When gaseous TaCl4(NHMe) (name: tetrachloro(methylamido)tantalum) is calculated with ωB97M-V without VV10//ωB97X-D3(BJ) (remark: not checked against measurements), the electronic contribution to the mean static polarizability is 18.4 Å3.

We ran LAK + defect scattering theory on the V_{Si} defect in titanium silicide TiSi in Pnma (remark: not checked against measurements; only the initial slope, as a whole at.% may add far less) and found that its direction-averaged residual resistivity per atomic percent in the dilute limit is 138 μΩ cm per at.%.